Task: estimate the GGA-PBEsol result for BeZnTe2 in Pm (Pm ordering, 58% unlike pairs).
Answer: hole effective mass mh* harmonically averaged over directions 0.342 m0 and E − E(Pna21 ordering) 9.082 meV atom⁻¹